Simulation summary

compound & space group & case & theory & remark & result \\
\hline
rhombohedral molybdenum disulfide & - & two-dimensional structure, 2-layer slab & PBEsol & - & calculated E$_g$ (direct) 1.625 eV \\
(110)-oriented NiFe$_2$Ru surface & P4/mmm, #123 & 8.4 Å thick & PBEsol & - & surface energy σ 2.27 J m⁻² \\
(110)-oriented GaAgAuCo surface & P4mm, #99 & 4.1 Å thick & vdW-DF-C09 & - & average DOS within approximately ±0.2 eV of the Fermi level 0.964 states/eV per atom \\
GeC7 & P-43m & neutral C vacancy (next to 3 C and 1 Ge), 64-atom cell & PBE & doubtful: the moment doesn't fit the electron count, so bands are partly filled on this k-mesh & calculated largest energy gap near the Fermi level 1.669 eV; calculated energy gap between occupied and unoccupied states 0.000 eV \\